Computed values

crystal & symmetry & method & remark & formation enthalpy [eV atom⁻¹] \\
\hline
Ga6AlBi7 & R3m & LDA & - & 0.01 \\
KTl2TaSe4 & I-42m & PET-OMAD-S (machine-learned potential) & - & -0.71 \\
Ga$_{2}$BNP$_{2}$ & Cm & r2SCAN & - & -0.38 \\
NiSnIn intermetallic & Imma & LDA & doubtful: it includes the strain energy of another functional's geometry & 0.03 \\
CoAuSn$_{2}$ intermetallic & P-3m1 & MACE-MPA-0 (machine-learned potential) & - & -0.13 \\
LaPtGe2Si & I4mm & PBEsol & - & -0.84 \\
RaMg$_{2}$TeS$_{2}$ & Immm & LDA & doubtful: it includes the strain energy of another functional's geometry & -1.49 \\
Co2PdAl3 & P4/mmm & HSE06 & - & -0.62 \\
RbMgTlF4 & I4mm & mBEEF & - & -3.04 \\
Pb5SSeTe3 & R3m, #160 & rev-vdW-DF2 & doubtful: it includes the strain energy of another functional's geometry & -0.24 \\
In$_{2}$B$_{2}$P$_{3}$Sb & R3m & PET-MAD-S 1.6 (machine-learned potential) & - & 0.03 \\
Rb$_{2}$TiF$_{4}$Cl$_{2}$ & C2/m & LDA & - & -2.98 \\
TaRh intermetallic & P2/m & LDA & doubtful: it includes the strain energy of another functional's geometry & -0.46 \\
YIr$_{2}$B$_{2}$C & I4/mmm & r2SCAN-L & - & -0.61 \\
Ga3Al & Pm-3m & PET-OMat-S (machine-learned potential) & - & 0.04 \\
BaPdPO6 & P312 & rMS-RPBEl & - & -1.50 \\